DFT results

compound & space group & method & result \\
\hline
Fe$_{3}$Ni & Cmmm & DFT-r2SCAN & theoretical density 8.18 g/cm³; energy above the convex hull of competing phases 38 meV atom⁻¹; cohesive energy of the solid 4.69 eV/atom; DOS at the Fermi level 0.71 per eV per atom \\
I$_{6}$VZr & P$\bar{3}$1m & r2SCAN+D4 & theoretical density 4.85 g/cm³; energy above the convex hull of competing phases -4 meV atom⁻¹ \\